Simulation summary

According to r2SCAN, yttrium nickel indium germanide (Y4Ni2InGe4) (C2/m) has an average QTAIM atomic volume of Y of 15.9 Å3, an average QTAIM atomic volume of Ni of 16.0 Å3, an average QTAIM atomic volume of In of 28.6 Å3 and an average QTAIM atomic volume of Ge of 23.5 Å3.
According to HSE06, sodium cerium magnesium bromide (NaCeMgBr6) (P-31c) has a computed smallest direct gap of 4.83 eV.
According to r2SCAN, sodium barium bismuth oxide (NaBa4Bi3O12) (Im-3m) has an electron band mass of 0.34 m₀.
According to r2SCAN+U, lanthanum zinc nickel oxide (La2ZnNiO6) (C2/m) has a Ni 3d orbital occupancy per atom of 8.0, a Ni 3d-band center vs. VBM (occupied states) of -3.53 eV, an O 2p orbital occupancy per atom of 4.9 and an O 2p-band center vs. VBM (occupied states) of -2.25 eV.
At the r2SCAN level, nickel gallium silicide (Ni14GaSi) (P4/mmm) shows a μ_0M_s of 0.55 T and a spin polarisation at the Fermi level of -75 %.
According to r2SCAN, nickel iridium gallium silicide (Ni4Ir2GaSi) (P-4m2) has an avg. Bader charge (Ni) of 0.12 e, an avg. Bader charge (Ir) of -1.06 e, an avg. Bader charge (Ga) of 0.63 e and an avg. Bader charge (Si) of 1.03 e.
At the r2SCAN+rVV10 level, barium gallium arsenide (BaGa2As) (Cm) shows an interband ε2 at 0.5 eV of 11, an interband ε2 at 0.75 eV of 7.7, an interband ε2 at 1 eV of 12, an interband ε2 at 1.25 eV of 15, an interband ε2 at 1.5 eV of 18 and an interband ε2 at 2 eV of 18.
According to r2SCAN+rVV10, PuSO7Te (P2_1/c) has a density-of-states mass md* for holes of 4.4 m₀, a NV (300 K) of 2.3e+20 cm^-3, an energy separation to the next valence band of the same spin of 0.00 eV and an energy offset to the valence-band maximum of the other spin channel of 0.61 eV.
According to r2SCAN, cobalt silicide (Co4Si) (I4/m) has an unscreened Drude ħω_p of 6.38 eV, an unscreened plasma energy (minimum over polarisation directions) of 6.25 eV, a lowest plasmon frequency of 20.20 eV, a plasmonic FOM (−Re ε/Im ε) at 633 nm of 0.37, a solar absorptance αs (opaque) of 32 % and a luminous transmittance of a 10 nm thick film of 24 %.
At the r2SCAN level, luzonite-type Ga3InN4 shows a stiffness coefficient c11 of 251 GPa, a stiffness coefficient c12 of 143 GPa and a stiffness coefficient c44 of 131 GPa.
At the r2SCAN+rVV10 level, cesium sodium lanthanum chloride (CsNa2LaCl6) (R3) shows a Cl 3p-band center vs. VBM (occupied states) of -0.90 eV.
According to r2SCAN, TiPdPtGa (I-4m2) has a μ_0M_s of 0.18 T and a spin polarisation at the Fermi level of 42 %.
At the r2SCAN level, Sr3Ni2Cu2As4 (P-3m1) shows a volume-normalised absorption cross-section of a small spherical particle in water over 400–700 nm of 16 μm²/μm³ and a volume-normalised absorption cross-section of a small spherical particle in water over 700–1350 nm of 9.4 μm²/μm³.
According to r2SCAN, barium magnesium fluoride (Ba2MgF6) (P2_1/c) has a Vzz(Ba) of -5.86 ×10²¹ V/m², a quadrupole asymmetry parameter for barium of 0.43, a magnitude of e²qQ/h at the Ba site of 33.4 MHz, a highest Ba NQR frequency of 17.2 MHz, a Vzz(Mg) of 0.76 ×10²¹ V/m² and a quadrupole asymmetry parameter for magnesium of 0.53.
At the r2SCAN+rVV10 level, BiSbOSe2 (P4/nmm) shows an average QTAIM atomic volume of Bi of 19.3 Å3, an average QTAIM atomic volume of Sb of 22.8 Å3, an average QTAIM atomic volume of O of 12.3 Å3 and an average QTAIM atomic volume of Se of 29.9 Å3.
At the r2SCAN level, CaMgAu2Al2 intermetallic (P-3m1) shows an average QTAIM atomic volume of Ca of 14.7 Å3, an average QTAIM atomic volume of Mg of 5.9 Å3, an average QTAIM atomic volume of Au of 37.9 Å3 and an average QTAIM atomic volume of Al of 12.5 Å3.
At the r2SCAN+rVV10 level, C4H10N4Na2O7 (P-1) shows a ∂Eg/∂p of 27.9 meV/GPa, a computed band gap volume deformation potential of -0.62 eV, a computed slope of the minimum direct gap vs. ln(V/V0) of -0.63 eV and a bulk modulus of 22.3 GPa.
At the r2SCAN level, TiNbMnFe (P4mm) shows an avg. Bader charge (Ti) of 1.24 e, an avg. Bader charge (Nb) of 0.73 e, an avg. Bader charge (Mn) of -0.92 e and an avg. Bader charge (Fe) of -1.05 e.
According to r2SCAN+SOC, LiZr2P3O12 (P2_1/c) has a valence-band spin-splitting energy of 0.00 meV, a spin-splitting coefficient αVB of 0.00 eV Å, a conduction-band spin splitting of 0.00 meV and a linear spin-splitting coefficient of the conduction band of 0.00 eV Å.
According to r2SCAN, MgAlSi (P4/nmm) has a volume of 18 Å^3/atom.
According to r2SCAN, AgCd2B2O6 (P-1) has a hole effective mass mh* at 24° from [100] of 5.2 m₀, an effective hole mass along a direction 3 degrees from the crystallographic b axis of 9.3 m₀ and a hole mass 3° off the ab-plane normal of 28 m₀.
According to r2SCAN+rVV10, barium platinum phosphide (Ba6Pt2P) (C2/m) has a Vzz(P) of 1.09 ×10²¹ V/m² and a quadrupole asymmetry parameter for phosphorus of 0.14.
At the r2SCAN level, V2Mo3Al (C2/m) shows an average QTAIM atomic volume of V of 12.1 Å3, an average QTAIM atomic volume of Mo of 17.4 Å3 and an average QTAIM atomic volume of Al of 11.8 Å3.
At the r2SCAN level, Pt8In2As (P4/mmm) shows a Vzz(In) of -0.05 ×10²¹ V/m², a quadrupole asymmetry parameter for indium of 0.00, a magnitude of e²qQ/h at the In site of 0.958 MHz, a highest In NQR frequency of 0.160 MHz, a Vzz(As) of 2.38 ×10²¹ V/m² and a quadrupole asymmetry parameter for arsenic of 0.00.
At the r2SCAN+rVV10 level, cerium scandium bromide (CeSc2Br6) (C2/m) shows a convex hull distance ΔE_hull of 68 meV/atom, a cohesive energy per atom of 4.21 eV atom⁻¹ and a mass per unit volume of 4.58 g/cm3.
According to r2SCAN, cesium chromium selenide (CsCr3Se3) (P6_3/m) has a convex hull distance ΔE_hull of 0.0 meV/atom, a cohesive energy per atom of 3.55 eV atom⁻¹ and a mass per unit volume of 4.77 g/cm3.
According to r2SCAN, holmium tantalum oxide (Ho3TaO7) (C222_1) has a stiffness coefficient c11 of 196 GPa, a stiffness coefficient c12 of 82.7 GPa, a stiffness coefficient c13 of 114 GPa, a stiffness coefficient c22 of 311 GPa, a stiffness coefficient c23 of 117 GPa and a stiffness coefficient c33 of 331 GPa.
At the r2SCAN level, copper zinc indium selenide (Cu2ZnInSe4) (I-42m) shows a reflectance at a wavelength of 450 nm of 22 %, a reflectance at a wavelength of 550 nm of 19 %, a reflectance at a wavelength of 633 nm of 14 % and a reflectance at a wavelength of 650 nm of 13 %.
According to r2SCAN, Cr2TeSe2 (Immm) has a plasma frequency of 1.41 eV, a Fermi-surface rms average of vF of 2.35 ×10⁵ m/s, a resistivity–mean free path product (ρλ) of 68.1 ×10⁻¹⁶ Ω m², a lowest Drude plasma frequency of 1.06 eV, a largest principal value of ωp of 1.89 eV and a ρ × λ (best axis) of 39.8 ×10⁻¹⁶ Ω m².
According to r2SCAN+rVV10, cesium potassium neptunium chloride (Cs2KNpCl6) (R-3m) has a convex hull distance ΔE_hull of 38 meV/atom, a cohesive energy per atom of 3.93 eV atom⁻¹, a mass per unit volume of 3.50 g/cm3 and a DFT+SOC formation energy of -2.380 eV atom⁻¹.
According to r2SCAN, gadolinium magnesium aluminum sulfide (Gd3MgAlS7) (P6_3) has a volume of 21 Å^3/atom.
According to r2SCAN, francium lithium rhodium fluoride (Fr2LiRh3F12) (R-3m) has an electron effective mass mn* (density of states) of 13 m₀, an effective density of states for electrons at T = 300 K of 1.2e+21 cm^-3, a gap to the next-higher conduction band of 0.00 eV, a hole mass of 11 m₀, a density-of-states mass md* for holes of 11 m₀ and a NV (300 K) of 9.3e+20 cm^-3.